Ta3Pt4, (110) film, about 7 Å thick, with Nb for the outermost Ta
functional: HSE06
DOS within ~0.2 eV of EF: 0.461 states/eV per atom